We ran TM on Ba2La2O5 in P4/mmm and found that its formation energy is -2.95 eV/atom. When Al4NiPt2Ru in Cmmm is calculated with DFT-PBEsol, the formation energy is -0.83 eV/atom. When O6P2W in C2/m is calculated with DFT-r2SCAN, the formation energy is -1.54 eV/atom. We ran DFT-HSE06 on Zn4CdS3Se2 in R3m (remark: doubtful: it includes the strain energy of another functional's geometry) and found that its formation energy is -0.57 eV/atom.